DFT results

Calculations on the (010) surface of Bi3InS6 (P21/m) (6.0 Å film) with DFT-PBEsol yield a mean distance to the closest neighbouring atom of 2.547 angstrom, a slab thickness d between the centres of the outermost atoms of 6.566 angstrom and a separation of the closest pair of atoms of 2.354 angstrom.

With DFT-PBEsol, we obtain for a (11-20) surface slab of AgNiPt<sub>2</sub> (approx. thickness 8 Å, Au instead of the outermost Ag) a mean distance to the closest neighbouring atom of 2.563 angstrom, a thickness t measured between outermost atomic centres of 7.048 angstrom and a shortest interatomic distance between a substituted site and the remainder of the film of 2.719 angstrom.